Computed values

compound	space group	experimental value	functional	remark	result
AlWO4	C2/m	-	r2SCAN+rVV10	-	net spin moment 0.00 μB/atom
LaCoAl3	I4mm	-	r²SCAN	-	cell volume per atom 19.4 A^3/atom
Li2CoCrO4	R-3m	-	r2SCAN+U	-	cell volume per atom 8.3 A^3/atom
CeRuSn	C2/m	-	r²SCAN	-	density 8.71 g/cc; atomisation energy per atom 5.21 eV/atom; Fermi-level density of states 0.60 per eV per atom
ordered BaMg0.5Hg0.5O2	P4/mmm	-	r2SCAN+rVV10	-	calculated band gap 0.87 eV
GdPd2Si2	I4/mmm	-	r²SCAN	-	energy required to release solid Gd 2.72 eV/atom
Ca3Ac2Sn3	P6_3/mcm	-	r2SCAN+rVV10	-	enthalpy of formation -0.77 eV/atom
Cs2NaLaAs2	P4_2/nmc	-	r²SCAN	-	net spin moment 0.00 μB/atom
K2Pd4As2F	R-3m	-	r²SCAN	-	density 6.11 g/cc; atomisation energy per atom 3.68 eV/atom; Fermi-level density of states 0.398 per eV per atom
Lu7Pt3	P6_3mc	-	r²SCAN	-	calculated band gap 0.00 eV
inverse perovskite Ca3SnN	-	-	GGA-PBE	-	density 3.56 g/cc; signed distance to the hull of all other phases (positive above) -89 meV atom⁻¹; atomisation energy per atom 3.64 eV/atom; Fermi-level density of states 0.86 per eV per atom
defect chalcopyrite cadmium gallium selenide	I-4	density = 5.32 g/cm³ (defect chalcopyrite)	r²SCAN	-	density 5.16 g/cc; signed distance to the hull of all other phases (positive above) -19 meV atom⁻¹; atomisation energy per atom 3.16 eV/atom
Cs3AgTe2	R-3c	-	r2SCAN+rVV10	-	density 4.08 g/cc; signed distance to the hull of all other phases (positive above) 39 meV atom⁻¹; atomisation energy per atom 2.73 eV/atom
CaCu2	Imma	-	GGA-PBE	-	net spin moment 0.00 μB/atom
Ba5Ni5O14	P-3m1	-	r2SCAN+U	the magnetic order is undecided	maximum on-site magnetic moment 1.68 Bohr magnetons; μ0M 0.00 T; energy advantage of parallel spin alignment over the best alternative arrangement 0.0 meV per magnetic atom
CaThSi2Se6	R3	-	rev-vdW-DF2	-	net spin moment 0.00 μB/atom
CuCo2S3	Imm2	-	r²SCAN	-	cell volume per atom 17.3 A^3/atom
NaCuFe2O4	C2	-	r²SCAN	-	net spin moment 0.00 μB/atom
TiTeI	C2/m	-	HSE	-	cell volume per atom 34.0 A^3/atom
rhombohedral nickel(II) sulfide	-	-	r²SCAN	-	net spin moment 0.00 μB/atom
Ge2(CN2)N2	Pc	-	r²SCAN	-	bulk modulus K 55 GPa
Au3Sb	Pm-3m	-	r²SCAN	-	net spin moment 0.00 μB/atom
AgRuF8	P2/m	-	GGA-PBE	-	maximum on-site magnetic moment 1.52 Bohr magnetons; μ0M 0.36 T
Tl2ZnSiSe4	I-42m	-	HSEsol	-	calculated smallest direct band-gap energy Eg,dir 0.90 eV; density 6.77 g/cc; signed distance to the hull of all other phases (positive above) 12 meV atom⁻¹
Cs10Cu2Te2Se5	Cm	-	GGA-PBE	-	cell volume per atom 51.8 A^3/atom
UOI	P4/nmm	-	r2SCAN+D4	-	cell volume per atom 25.3 A^3/atom
Heusler Rh2MnSn	Fm-3m	saturation moment per atom = 0.775 μB (Heusler, 5 K)	r²SCAN	-	μ0M 0.96 T; magnitude of the spin polarization at the Fermi level 64 %; energy advantage of parallel spin alignment over the best alternative arrangement 60 meV per magnetic atom
MoRhSi	Pnma	-	r²SCAN	-	bulk modulus K 253 GPa
CaFe2S4	C2/c	-	r²SCAN	-	calculated band gap 1.27 eV
ZrNiGe	Pnma	-	r²SCAN	-	enthalpy of formation -0.82 eV/atom
LaTiSi	I4/mmm	-	GGA-PBE	-	net spin moment 0.00 μB/atom
double perovskite Ca2MnReO6	-	-	r²SCAN	-	density 5.93 g/cc; signed distance to the hull of all other phases (positive above) 0 meV atom⁻¹; atomisation energy per atom 5.71 eV/atom